Calculated properties

| Formula | Case | Theory | Result |
|---|---|---|---|
| (101) face of α-cristobalite (SiO2) bearing 4.9 single silanols (≡Si–OH) per square nanometre | reaction O-Pd(acac)* + HCOOH → O-Pd(O2CH)* + Hacac (co-reactant's ligand exchange; following O-H* + Pd(acac)2 → O-Pd(acac)* + Hacac; the grafted Pd is bonded to one O and one OH of the surface), 1.63 nm² cell | r²SCAN+rVV10 | saddle-point distance R(H···O) of the bond formed in the reaction 1.12 Å; saddle-point distance R(Pd···O) of the bond formed in the reaction 2.02 Å; TS bond length of the scissile O-H bond 1.29 Å; interatomic Pd-O distance at the TS for the shorter of two bonds that break 2.02 Å; interatomic Pd-O distance at the TS for the longer of two bonds that break 2.57 Å |
| pristine Ta(110) surface | reaction H2O → OH* + H* (dissociative adsorption), 1.23 nm² cell | r²SCAN+rVV10 | TS bond length of the H–O bond that is cleaved 1.09 Å; minimum possible magnitude of the imaginary frequency at the saddle point 480 1/cm |